First-principles data

Formula & Symmetry & System & Theory & Result \\
\hline
rhombohedral LaSb5O12 & R-3m & +2.4% biaxial strain in the (0001) plane, other dimensions held & PBEsol & mean distance to the nearest neighbour 2.043 Å; shortest distance from O to its first shell of neighbours 1.992 Å; longest distance from O to its first shell of neighbours 2.024 Å \\
MoSSe & - & two-dimensional crystal, -1% biaxial strain in its plane & r²SCAN & mean distance to the nearest neighbour 2.438 Å; height between the outermost atoms 3.371 Å; shortest distance from Se to its first shell of neighbours 2.520 Å; longest distance from Se to its first shell of neighbours 2.527 Å \\
Ta3NbO10 & Pm & +1.5% shear strain between [100] and [001] & PBE & mean distance to the nearest neighbour 1.902 Å; shortest distance from O to its first shell of neighbours 1.798 Å; longest distance from O to its first shell of neighbours 2.238 Å \\
trigonal Ca2NH & P-3m1 & on the lattice of Ca2NF & PBE & mean distance to the nearest neighbour 2.462 Å; mean distance from the H site to its 6 nearest neighbours 2.692 Å \\
cubic RbCdF3 & Pm-3m & -2.25% biaxial strain in the (110) plane, other dimensions held & PBE & mean distance to the nearest neighbour 2.393 Å; shortest distance from Cd to its first shell of neighbours 2.201 Å; longest distance from Cd to its first shell of neighbours 2.226 Å \\
orthorhombic HfWO5 & Pmn21 & -1.5% uniaxial strain along [100], other dimensions held & PBEsol & mean distance to the nearest neighbour 1.888 Å; shortest distance from W to its first shell of neighbours 1.779 Å; longest distance from W to its first shell of neighbours 2.126 Å \\
SnCdTe2 & - & two-dimensional crystal, on the lattice of SnGeTe2 & PBEsol & mean distance to the nearest neighbour 2.893 Å; height between the outermost atoms 3.337 Å; mean distance from the Cd site to its 3 nearest neighbours 3.036 Å \\
cubic ZnS & - & +2.4% uniaxial strain along [111], other dimensions held & PBEsol & mean distance to the nearest neighbour 2.335 Å; shortest distance from Zn to its first shell of neighbours 2.335 Å; longest distance from Zn to its first shell of neighbours 2.351 Å \\
cubic Ni2Si & Fm-3m & on the lattice of Pd2Si & PBE & mean distance to the nearest neighbour 2.481 Å; mean distance from the Ni site to its 4 nearest neighbours 2.481 Å \\
monoclinic Nb2W2S5TeSe2 & Pm & +3.38% shear strain between [010] and [100] & r²SCAN+D3(BJ) & mean distance to the nearest neighbour 2.467 Å; shortest distance from S to its first shell of neighbours 2.403 Å; longest distance from S to its first shell of neighbours 2.447 Å \\
CoAgNi2 & P6/mmm & on the lattice of CoAgCu2 & PBE & mean distance to the nearest neighbour 2.485 Å; mean distance from the Ni site to its first shell of neighbours 2.688 Å \\
rhombohedral Co3NiSi4 & R3 & +2% biaxial strain in the (11-20) plane, other dimensions held & PBEsol & mean distance to the nearest neighbour 2.324 Å; shortest distance from Co to its first shell of neighbours 2.309 Å; longest distance from Co to its first shell of neighbours 2.784 Å \\